{"compound": "CsLiCdO₂ (cesium lithium cadmium oxide)", "space_group": "P1̄", "method": "PBEsol", "remark": "doubtful: it relaxed to a cell whose proportions differ from the given one's by over 8%", "lowest zone-center optical phonon frequency (negative if imaginary) [1/cm]": 42.21}
{"compound": "Bi₃SbTe₂", "space_group": "C2/c", "method": "PBEsol", "lowest zone-center optical phonon frequency (negative if imaginary) [1/cm]": 30.68}
{"compound": "VMnRuZn", "space_group": "F-43m", "method": "MACE-MPA-0 (machine-learned potential)", "lowest zone-center optical phonon frequency (negative if imaginary) [1/cm]": 137.1}
{"compound": "Zr-Ir-Pd-Al compound Zr₃Ir₂PdAl₃", "space_group": "P6̄2m", "method": "PBEsol", "lowest zone-center optical phonon frequency (negative if imaginary) [1/cm]": 110.9}